Simulation summary

Crystal & Symmetry & Theory & Remark & Result \\
\hline
tetragonal potassium chromium fluoride KCrF3 & P4/mmm & r2SCAN+U & - & gap slope with pressure -36.1 meV/GPa; theoretical gap slope with log volume 2.39 eV; theoretical least direct gap slope with log volume 2.23 eV; log moment slope with log volume 0.11; hydrostatic bulk modulus 66.3 GPa \\
triclinic barium silver chromium oxide BaAgCr2O8 & P-1 & r²SCAN & - & gap slope with pressure -5.6 meV/GPa; theoretical gap slope with log volume 0.26 eV; theoretical least direct gap slope with log volume 0.31 eV; log moment slope with log volume 0.17; hydrostatic bulk modulus 46.3 GPa \\
InAsO4·H2O & P-1 & r²SCAN & - & gap slope with pressure 31.8 meV/GPa; theoretical gap slope with log volume -1.54 eV; theoretical least direct gap slope with log volume -1.37 eV; hydrostatic bulk modulus 48.6 GPa \\
triclinic NbSbO4 & P-1 & r²SCAN & - & gap slope with pressure -7.1 meV/GPa; theoretical gap slope with log volume 0.44 eV; theoretical least direct gap slope with log volume 0.70 eV; hydrostatic bulk modulus 61.0 GPa \\
tetragonal barium neodymium zinc sulfide BaNd2ZnS5 & I4/mcm & r²SCAN & 4f levels left out & gap slope with pressure -27.9 meV/GPa; theoretical gap slope with log volume 1.87 eV; theoretical least direct gap slope with log volume 1.87 eV; hydrostatic bulk modulus 67.1 GPa \\
triclinic KNa2P3O9 & P-1 & r²SCAN & - & gap slope with pressure 86.6 meV/GPa; theoretical gap slope with log volume -2.86 eV; theoretical least direct gap slope with log volume -2.95 eV; hydrostatic bulk modulus 33.0 GPa \\
orthorhombic barium iron oxide BaFeO4 & Pnma & r2SCAN+U & - & gap slope with pressure -13.3 meV/GPa; theoretical gap slope with log volume 0.74 eV; theoretical least direct gap slope with log volume 0.63 eV; log moment slope with log volume 0.10; hydrostatic bulk modulus 55.5 GPa \\
orthorhombic copper mercury aluminum telluride CuHg2AlTe4 & Pmn21 & r2SCAN+rVV10 & - & gap slope with pressure 71.0 meV/GPa; theoretical gap slope with log volume -3.50 eV; theoretical least direct gap slope with log volume -3.50 eV; hydrostatic bulk modulus 49.3 GPa \\
Li4NH & I41/a & r²SCAN & - & gap slope with pressure -15.7 meV/GPa; theoretical gap slope with log volume 0.74 eV; theoretical least direct gap slope with log volume 0.72 eV; hydrostatic bulk modulus 46.9 GPa \\
tetragonal manganese hafnium tin oxide MnHfSnO6 & P42nm & r2SCAN+U & - & gap slope with pressure 34.5 meV/GPa; theoretical gap slope with log volume -7.53 eV; theoretical least direct gap slope with log volume -7.53 eV; log moment slope with log volume 0.60; hydrostatic bulk modulus 219 GPa \\
triclinic C12H14FeN4O6 & P-1 & r2SCAN+rVV10 & - & gap slope with pressure -47.9 meV/GPa; theoretical gap slope with log volume 0.67 eV; theoretical least direct gap slope with log volume 0.65 eV; log moment slope with log volume -0.01; hydrostatic bulk modulus 14.0 GPa \\
cubic lanthanum gold scandium oxide LaAu3Sc4O12 & Im-3 & r²SCAN & - & gap slope with pressure 9.7 meV/GPa; theoretical gap slope with log volume -1.82 eV; theoretical least direct gap slope with log volume -1.97 eV; hydrostatic bulk modulus 189 GPa \\
cubic perovskite AgZnF3 & - & r²SCAN & - & gap slope with pressure -25.5 meV/GPa; theoretical gap slope with log volume 2.52 eV; theoretical least direct gap slope with log volume -1.38 eV; hydrostatic bulk modulus 98.6 GPa \\
AlV2F9 & P-3m1 & r2SCAN+U & - & gap slope with pressure -10.2 meV/GPa; theoretical gap slope with log volume 1.23 eV; theoretical least direct gap slope with log volume 0.65 eV; log moment slope with log volume 0.09; hydrostatic bulk modulus 120 GPa \\
triclinic barium zinc cobalt fluoride BaZnCo2F8 & P-1 & r2SCAN+U & - & gap slope with pressure 16.4 meV/GPa; theoretical gap slope with log volume -0.77 eV; theoretical least direct gap slope with log volume -0.77 eV; log moment slope with log volume 0.02; hydrostatic bulk modulus 47.1 GPa \\
CdAlSbSe & R3m & r2SCAN+rVV10 & - & gap slope with pressure 44.5 meV/GPa; theoretical gap slope with log volume -2.44 eV; theoretical least direct gap slope with log volume -2.44 eV; hydrostatic bulk modulus 54.8 GPa \\